Q: What does HSE06 ΔSCF on r2SCAN geometries give for an O atom (neighbours Ga at 1.85 Å (which has 4 O), In at 2.13 Å (5 O), In at 2.14 Å (5 O)) in low-density amorphous InGaZnO4 (4.75 g/cm³) (no defects, quench #1) (remark: not checked against measurements; a learned potential made the glass)?
A: The ΔE_B(O 1s) with respect to the pristine-film O average is -0.05 eV.

Q: What does DD-PBE0 on HSE06 geometries give for Ag incorporated on the Si sublattice (Ag(Si)) in low quartz (SiO2) (charge -2, spin 1/2, about C2 symmetry, nucleus: Si with 4 O at 1.56 to 1.65 Å, 3.16 Å from the atom with the most spin, mean of 2 alike)?
A: The site spin magnetisation (Voronoi-cell integration) is 0.003 electrons.

Task: estimate the rev-vdW-DF2 result for adsorbed MoO(NH2)Cl2 on β-phase Mo2N(001) with a mixed Mo–N termination.
Answer: nearest-neighbour distance from adsorbate Mo to surface Mo 2.78 Å, minimum adsorbate–surface Cl–Mo distance 2.48 Å, minimum adsorbate–surface N–Mo distance 2.12 Å, minimum adsorbate–surface O–Mo distance 2.02 Å, d_max(Mo-Cl) within the adsorbate 2.48 Å and intra-adsorbate Mo–N bond length 2.11 Å

Q: What does HSE06 ΔSCF on r2SCAN+rVV10 geometries give for a surface O atom (bonded to 4 Zr; 2.6 Å below the surface's top heavy atom; one of 6 alike) of hydroxylated (-111) face of monoclinic-phase ZrO2 bearing 4.5 bridging OH groups per square nanometer (remark: its lab check passed, but had no case like this)?
A: The O 1s core-electron binding energy (CEBE) relative to vacuum after calibration to a single measured line is 534.61 eV and the E_B(O 1s) − E_B(substrate O 1s) is -0.03 eV.

Q: What does RPBE//r2SCAN+rVV10 give for the reaction Al* + 3 F* + 3 CH4(g) → Al vacancy + Al(CH3)3(g) + 3 HF(g) at a top Al atom (originally bonded to 5 F) on α-AlF3(01-12) at its fivefold site (1.92 nm² cell) (remark: r2SCAN+rVV10 missed its lab check on which materials etch)?
A: The total reaction energy per atom removed is 8.84 eV.

Q: What does r2SCAN + Boltzmann transport with a constant mean free path give for Rh4Pb5 (space group Fmmm, no. 69) (r2SCAN-relaxed structure, a < b < c) (remark: this method missed its lab check; a component's sign depends on the scattering that is assumed)?
A: The low-field ordinary Hall constant at 295 K for a field applied along the a direction (positive if hole-like) is 5.29 ×10⁻¹⁰ m³/C, the weak-field ordinary Hall coefficient at 295 K with the magnetic field along the b axis is 0.602 ×10⁻¹⁰ m³/C, the weak-field ordinary Hall constant at 295 K for a c-axis field (positive if hole-like) is 4.36 ×10⁻¹⁰ m³/C and the ordinary Hall coefficient R_0 in the weak-field limit at 295 K, averaged over directions (negative for electron-like carriers) is 3.42 ×10⁻¹⁰ m³/C.

Q: What does optB88-vdW//rev-vdW-DF2 give for TaF5 (space group C2/m, no. 12) (remark: not checked against measurements; has imaginary modes)?
A: The E_form is -3.38 eV/atom.
Experiment gives it a formation enthalpy of -1902 kJ/mol, or -3.285 eV/atom (298 K).

Task: estimate the transition-state theory with Eckart tunneling on ωB97M-V//ωB97X-D3(BJ) result for the bimolecular oxidative-addition reaction between Ru(CH2CHCHCH2)(CO)2(g) and SiH2Cl2(g) producing Ru(CH2CHCHCH2)(SiH2Cl)Cl(CO)2(g) (remark: this method missed its lab check on rates; overstated, as the saddle lies below the reactants; may be far slower at low pressure).
Answer: log10 of the high-pressure-limit rate constant (cm³ molecule⁻¹ s⁻¹) at 100 °C -14.5, log10 of the high-pressure-limit rate constant (cm³ molecule⁻¹ s⁻¹) at 200 °C -14.8, log10 of the high-pressure-limit rate constant (cm³ molecule⁻¹ s⁻¹) at 300 °C -15.0 and log10 of the high-pressure-limit rate constant (cm³ molecule⁻¹ s⁻¹) at 400 °C -15.1

Task: estimate the r2SCAN-D4//ωB97X-D3(BJ) result for the electron-induced dipolar dissociation of gaseous GeO(OH) into GeO⁺ and OH⁻ (remark: not checked against measurements).
Answer: thermodynamic threshold (T = 0 K) 11.08 eV

Task: estimate the HSE06 result for the O–vacancy complex (O(N)–V(N)) in wurtzite GaN (lowest-energy configuration for each charge state) (remark: the pair may not be bound; not checked against measurements).
Answer: change in charged-state formation energy at E_F = VBM, q = +2, hydrostatic ΔV/V = -1.5% 4 meV, change in charged-state formation energy at E_F = VBM, q = +2, hydrostatic ΔV/V = +1.5% -17 meV, ΔE_form (-2% biaxial strain, (001) plane, q = +2, E_F at VBM) 95 meV, ΔE_form (+2% biaxial strain, (001) plane, q = +2, E_F at VBM) 74 meV, change in defect formation energy at -1% strain under uniaxial stress along [100] for charge state +2, most favorable orientation, Fermi level at the VBM 79 meV and change in defect formation energy at +1% strain under uniaxial stress along [100] for charge state +2, most favorable orientation, Fermi level at the VBM 34 meV

Task: estimate the r2SCAN result for a Cu substitutional (Cu(C)) in cubic diamond (C) (total spin moment of 2 μB in the -1 charge state and 1 μB in the -2 charge state) (remark: such energies were too low in their lab check).
Answer: vertical emission energy for radiative capture of an electron by the defect in charge state -1 0.67 eV, E_opt (vertical), electron photoionization to the conduction band from charge -2 0.95 eV, photon energy of vertical emission on hole capture at charge -2, if radiative 3.41 eV and vertical optical ionization energy, hole to the valence band, initial charge state -1 3.69 eV

Q: What does PBEsol (partly with r2SCAN force constants) + T-matrix give for In incorporated on the B sublattice (In(B)) in BN (space group F-43m, no. 216) (charge state q = 0) (remark: not checked against measurements; from a small supercell, whose images affect the defect strongly)?
A: The frequency of resonant phonon scattering is 5.2 THz.

Task: estimate the B2GP-PLYP-D3(BJ)//ωB97X-D3(BJ) result for the electron-induced dipolar dissociation of gaseous CHFBr2 into H⁻ and CFBr2⁺ (remark: not checked against measurements).
Answer: thermodynamic threshold (T = 0 K) 11.47 eV

Task: estimate the r2SCAN with HSE06 band edges result for Se incorporated on the Si sublattice (Se(Si)) in B20 RuSi (remark: a further charge may be stable; this method missed its lab check).
Answer: maximum stable charge state 2 e and lower end of the stable charge-state range 0.00 e

Q: What does RPBE//rev-vdW-DF2 give for dmpd adsorbed on Ru(10-11) (dmpd: 2,4-dimethylpentadienyl) (remark: the same calculation in rev-vdW-DF2 missed its lab check)?
A: The formation energy relative to CH4(g) and H2(g) is 6.64 eV.

Q: What does r2SCAN give for an O atom (bonded to 1 Ga and 3 Zn at 1.86 to 2.19 Å) in amorphous Ga-Zn mixed oxide with a molar Ga-to-Zn ratio of 1:1 (no defects, quench #2) (remark: such values missed their lab check; a learned potential made the glass)?
A: The nuclear quadrupole coupling constant C_Q of ¹⁷O is 2.87 MHz and the EFG tensor asymmetry is 0.67.

Q: What does DD-PBE0 on HSE06 geometries give for an O vacancy (V(O)) in hafnon (HfSiO4) (charge +1, spin 1/2, about Cs symmetry, nucleus: Hf with 7 O at 2.06 to 2.22 Å, 3.12 Å from the atom with the most spin) (remark: this charge is never the stable one; the isotropic part lacks core polarization)?
A: The A_iso(¹⁷⁷Hf) is -6.89 MHz and the b(¹⁷⁷Hf) in A∥ = a + 2b is 1.71 MHz.

Q: What does harmonic transition-state theory on optB88-vdW//rev-vdW-DF2 give for the reaction hfac* → CF2C(O)CHC(CF3)O* + F* on Al-terminated θ-CuAl2(001) (hfac: hexafluoroacetylacetonate) (remark: the same calculation in rev-vdW-DF2 missed its lab check on barriers)?
A: The log10 k_b (s⁻¹ per site, unit coverages) at 300 °C is -7.4.

Q: What does rev-vdW-DF2 give for N2H4 adsorbed on Ir(111) precovered with 3.9 NH per nm² (1.03 nm² cell) (remark: the layer has a lower arrangement that the search missed; the search may have missed a lower arrangement of the layer)?
A: The q_Bader(ads) is 0.19 e, the adsorption-induced work function change is -0.32 eV and the highest harmonic vibrational frequency of the adsorbate is 3377 cm^-1.

Q: What does optB88-vdW on rev-vdW-DF2 geometries give for an ordered monolayer of the carboxylic acid C9H18O2 (R-COOH → RCOO* + ½ H2, R = octyl) on adsorbate-free Au(111) surface (5.49 molecules/nm², 2 per cell) (remark: this kind of calculation missed its lab check; such changes were mostly too negative; noisy by about 0.05 eV; without the herringbone reconstruction)?
A: The ΔWF upon coating is -0.96 eV.

Q: What does ωB97M-V//ωB97X-D3(BJ) give for gaseous Cu(OH) (name: hydroxocopper)?
A: The cation energy change on optimisation from the neutral molecule's geometry is -0.03 eV and the energy of the optimised anion relative to the vertically formed anion is -0.02 eV.

Q: What does r2SCAN + SOC give for Ni5Ga3Sn2 (space group Cmcm) (r2SCAN structure, axes a < c < b)?
A: The G/A (ballistic) across (111) is 0.678 ×10¹⁵ S/m².

Task: estimate the r2SCAN+rVV10 result for the reaction SiMe3(OMe) → C4H11OSi* + H* (by C-H scission; SiMe3(OMe) = methoxytrimethylsilane) on Cu(111) (clean surface) (0.88 nm² of surface per supercell) (remark: not checked against measurements).
Answer: reaction energy to the adsorbed products, relative to the separated reactants -0.37 eV

Q: What does harmonic transition-state theory on rev-vdW-DF2 give for the reaction Ti(N(CH3)2)2* → Ti(N(CH3)2)* + N(CH3)2* on Si-terminated C54-TiSi2(111) (remark: this method missed its lab check on barriers)?
A: The base-10 logarithm of the forward reaction rate constant in s⁻¹ at 200 °C is 11.4, the base-10 logarithm of the forward reaction rate constant in s⁻¹ at 300 °C is 11.8, the base-10 logarithm of the forward reaction rate constant in s⁻¹ at 400 °C is 12.1 and the log10 k_b (s⁻¹ per site, unit coverages) at 300 °C is 10.4.